{"compound": "clean Mo(110) surface", "system": "reaction C2H5O* → C2H4O + H* at a full inhibitor layer of ethanol (bound by EtOH → C2H5O* + ½ H2; 5.9 per nm²), 1.54 nm² surface unit cell", "method": "transition-state theory on rev-vdW-DF2//r²SCAN+rVV10", "remark": "r2SCAN+rVV10 missed its lab check on layers' densities and losses; the initial surface has a lower form; with estimated vibrations", "log10 of the first-order rate constant of the forward reaction in s⁻¹ at 250 °C": 9.1}